Simulation summary

| Compound | Symmetry | Case | Theory | Result |
|---|---|---|---|---|
| FeIr2Ga3 | P4/mmm | - | r²SCAN | formation energy per atom -0.26 eV per atom |
| SrSnHf2O6 | R3 | - | MACE-MPA-0 (machine-learned potential) | GH 26.74 GPa; Hill-averaged Young's modulus 68.89 GPa; c11 161.8 GPa; c12 80.41 GPa; c13 37.84 GPa; c33 34.14 GPa |
| Pt4NiCd | P4/mmm | - | HSE06 | D(E) averaged from about 0.2 eV below to about 0.2 eV above EF 0.370 states/eV per atom; maximum local spin moment 1.302 μB |
| PbTi3O7 | P21/m | +3% uniaxial strain along [010], other dimensions held | HSE06 | calculated energy gap 3.37 eV |